AlIrFeTi (space group F-43m) / r2SCAN meta-GGA / electron polaron mass: 0.78 m_e